According to DFT-r2SCAN, NiFeHfSi<sub>2</sub> (I-4m2, #119) has a lattice constant a of 3.712 Å and a lattice constant c of 9.624 Å.
According to DFT-r2SCAN, Ti substituting for V in Nb2VAu2 (I4/mmm) (1 in 5) has a lattice constant a of 3.325 Å, a lattice constant c of 15.30 Å, a mean distance from the doped site to its 14 nearest neighbours of 2.977 Å and a change in volume per atom of 0.735 %.
At the DFT-PBEsol level, Si<sub>Ge</sub> in L12 Fe<sub>3</sub>Ge (25% Si substitution) shows a lattice constant a of 3.583 Å, a mean distance from the doped site to its 12 nearest neighbours of 2.516 Å and a change in volume per atom of -1.211 %.
According to DFT-r2SCAN, CuSnSb (F-43m) has a lattice constant a of 6.515 Å.
According to DFT-r2SCAN, Al<sub>Ge</sub> in Ti<sub>3</sub>Ge (I4/mmm, #139) (1 of 9 replaced) has a lattice constant a of 3.877 Å, a lattice constant c of 8.580 Å, a mean distance from the doped site to its 12 nearest neighbours of 2.850 Å and a change in volume per atom of 0.393 %.
At the DFT-HSE06 level, InNaRb<sub>2</sub>I<sub>4</sub> (P2/m, #10) shows a lattice constant a of 8.716 Å, a lattice constant b of 5.023 Å and a lattice constant c of 8.753 Å.
At the DFT-r2SCAN level, Al substituting for Ga in Mg2RhGa (P63/mmc) (1 in 8) shows a lattice constant a of 4.311 Å, a lattice constant c of 8.694 Å, a mean distance from the doped site to its 3 nearest neighbours of 2.476 Å and a change in volume per atom of 0.032 %.
At the DFT-r2SCAN level, FeNi5 (P4/mmm) shows a lattice constant a of 2.476 Å, a lattice constant c of 10.50 Å, a density of 9.010 g/cm³, a mean distance to the nearest neighbour of 2.462 Å and a shortest distance between two atoms of 2.452 Å.
According to DFT-r2SCAN, NbPbF<sub>6</sub> (Fm-3m, #225) has a lattice constant a of 8.874 Å.
According to DFT-HSE06, Nb substituting for Ir in IrN2 (P21/c) (12.5% Nb) has a lattice constant a of 4.838 Å, a lattice constant b of 4.902 Å, a lattice constant c of 4.857 Å, a mean distance from the doped site to its 6 nearest neighbours of 2.122 Å and a change in volume per atom of 1.821 %.
At the DFT-r2SCAN level, Ga<sub>3</sub>Fe<sub>7</sub> (C2/m, #12) shows a lattice constant a of 13.22 Å, a lattice constant b of 3.665 Å, a lattice constant c of 5.194 Å, a density of 8.098 g/cm³, a mean distance to the nearest neighbour of 2.547 Å and a β of the conventional cell of 102.0 °.
At the DFT-r2SCAN level, Mo3Cr (P4/mmm) shows a lattice constant a of 3.083 Å and a lattice constant c of 6.159 Å.
At the DFT-PBEsol level, HgCd<sub>2</sub>S<sub>2</sub>Se (Cmc2<sub>1</sub>, #36) shows a lattice constant a of 12.59 Å, a lattice constant b of 7.271 Å, a lattice constant c of 6.850 Å, a density of 6.020 g/cm³, a mean distance to the nearest neighbour of 2.549 Å and a mean distance from Hg to its 4 nearest neighbours of 2.603 Å.
According to DFT-r2SCAN, ZrIn<sub>2</sub>Te<sub>3</sub> (C2/m, #12) has a lattice constant a of 7.591 Å, a lattice constant b of 13.03 Å, a lattice constant c of 8.122 Å, a density of 6.103 g/cm³, a mean distance to the nearest neighbour of 3.035 Å and a β of the conventional cell of 107.6 °.
According to DFT-r2SCAN, SnGaMg<sub>14</sub> (P-6m2, #187) has a lattice constant a of 6.328 Å and a lattice constant c of 10.14 Å.
According to DFT-r2SCAN, Ti<sub>Mo</sub> in Chevrel-phase Mo<sub>3</sub>Se<sub>4</sub> (1 of 12 replaced) has a lattice constant a of 9.845 Å, a lattice constant c of 11.22 Å, a mean distance from the doped site to its 9 nearest neighbours of 2.767 Å and a change in volume per atom of -0.216 %.